Computed values

Task: estimate the rSCAN result for Pt2AlGa in P4/mmm (remark: doubtful: it includes the strain energy of another functional's geometry).
Answer: alloy formation enthalpy from the Pm-3m parent compounds PtAl and PtGa 11.44 meV per atom